First-principles data

When P63/m Si3N4(0001) on Im-3m Mo(111) is calculated with r2SCAN+rVV10 (remark: this method missed its lab check), the static permittivity of the film's bulk crystal along the normal is 7.77 and the electronic permittivity of the film's bulk crystal along the normal is 4.09.

When the LaYO3(001) (Pnma)/Cu(110) (Fm-3m) interface is calculated with r2SCAN+rVV10 (remark: this method missed its lab check), the static permittivity of the film's bulk crystal along the normal is 30.7 and the electronic permittivity of the film's bulk crystal along the normal is 4.38.

When the SrHfO3(010) (Pnma)/Fe(100) (Im-3m) interface is calculated with r2SCAN+rVV10 (remark: this method missed its lab check), the static permittivity of the film's bulk crystal along the normal is 29.0 and the electronic permittivity of the film's bulk crystal along the normal is 4.09.